compound; space group; functional; remark; calculated onset above band gap [eV]; onset of direct absorption at 10 per μm [eV]; direct absorption at 589 nm [per μm]; efficiency of an ideal solar cell 0.5 μm thick by direct absorption [%]
Mn2PtS6; C2/m; r2SCAN+rVV10 shifted to the HSE06 gap; -; 0.33; 1.62; 39; 24.4
Y2TbSmN4; P2/m, No. 10; r2SCAN shifted to the HSE06 gap; 4f levels left out; 0.28; 1.32; 21; 23.6
AgB2O4; I-42d, No. 122; r2SCAN shifted to the HSE06 gap; -; 0.07; 2.29; 1.6; 20.5
CrAg2O4; Pnma, No. 62; r2SCAN shifted to the HSE06 gap; -; 0.07; 2.61; 0.00; 11.1
CuCs2H5; I4mm, No. 107; r2SCAN shifted to the HSE06 gap; -; 0.03; 4.23; 0.00; 13.0
Cu3Na2RbP2; R-3m, No. 166; r2SCAN shifted to the HSE06 gap; -; 0.01; 1.99; 14; 32.8
Sn2Sr3S7; Pbam, No. 55; r2SCAN shifted to the HSE06 gap; -; 0.33; 2.83; 3.9; 23.0
Sn2SrSe3; Immm, No. 71; r2SCAN+rVV10 shifted to the HSE06 gap; -; 0.20; 1.29; 23; 25.0
HgCu2SiSe2S2; C2, No. 5; r2SCAN shifted to the HSE06 gap; -; 0.06; 2.28; 8.2; 31.2
Mn6Sr12O23; P-1, No. 2; r2SCAN+U shifted to the HSE06 gap; -; 0.16; 2.84; 1.1; 17.8
VKRbCl6; C2, No. 5; r2SCAN+U+rVV10 shifted to the HSE06 gap; -; 0.27; 3.41; 0.00; 7.5
CuSc2InS4; Cmcm; r2SCAN shifted to the HSE06 gap; -; 0.45; 2.51; 4.4; 17.2